Simulation summary

Compound & System & Method & Remark & Change in adsorption energy relative to the clean surface (positive = weaker binding) [eV] \\
\hline
CH$_3$CH$_2$O adsorbed on the Ru(0001) surface with 1.9 preadsorbed Cp ligands per nm² & lateral cell area: 1.59 nm² & rev-vdW-DF2 & this method missed its lab check on clean surfaces; the clean surface's cell may differ in width & 0.20 \\
atomic O adsorbed on Ir(111) precovered with 1.2 (MeCp) per nm² & lateral cell area: 1.61 nm² & RPBE//rev-vdW-DF2 & the same calculation in rev-vdW-DF2 missed its lab check on clean surfaces; the clean surface's cell may differ in width & 0.04 \\
BH$_3$* on Rh(111) at an acac precoverage of 1.3 nm⁻² & 1.57 nm² cell, acac: acetylacetonate & rev-vdW-DF2 & this method missed its lab check on clean surfaces; the clean surface's cell may differ in width & 0.02 \\
atomic Cl adsorbed on Ni/Si-terminated NiSi(111) precovered with 1.9 (Cp) per nm² & 1.54 nm² cell & RPBE//rev-vdW-DF2 & the same calculation in rev-vdW-DF2 missed its lab check on clean surfaces; the clean surface's cell may differ in width & -0.09 \\
Mo((CH3)3CN)2(N(CH3)2)2 adsorbed on Mo(321) precovered with 5.4 Al per nm² & lateral cell area: 1.67 nm² & r2SCAN+rVV10//rev-vdW-DF2 & the same calculation in rev-vdW-DF2 missed its lab check on clean surfaces; an adsorbed state may be short-lived & 1.89 \\
adsorbed Ni(CO)$_4$ on NiAl(110) (mixed Al/Ni termination, CH$_3$ precoverage 5.3 nm⁻²) & lateral cell area: 0.94 nm² & optB88-vdW//rev-vdW-DF2 & the same calculation in rev-vdW-DF2 missed its lab check on clean surfaces; the layer rearranges into a lower form than its reference; it binds differently on the clean surface & -0.04 \\
Si$_3$H$_8$* on Si-terminated tetragonal MoSi$_2$(112) with O* preadsorbed at 12.1 nm⁻² & lateral cell area: 1.24 nm² & optB88-vdW//rev-vdW-DF2 & the same calculation in rev-vdW-DF2 missed its lab check on clean surfaces; the surface itself rearranges; the layer has a lower arrangement that the search missed; may include a further rebuilding of the surface; it binds differently on the clean surface & -0.28 \\
atomic Co adsorbed on Co/Si-terminated CoSi(100) precovered with 12.8 Si per nm² & lateral cell area: 1.56 nm² & optB88-vdW//rev-vdW-DF2 & the same calculation in rev-vdW-DF2 missed its lab check on clean surfaces; the surface itself rearranges; the layer rearranges into a higher form than its reference, and a lower one may exist; the clean surface's cell may differ in width & -1.24 \\